Computed values

Zn2PN3 (space group Cmc21), (100) surface by r2SCAN meta-GGA (remark: on (100), nearest to N and Zn) → barrier to splitting adsorbed H2 in r2SCAN 0.27 eV, barrier to splitting gaseous H2 in r2SCAN 0.123 eV, transition-state energy for splitting H2 in r2SCAN 0.12 eV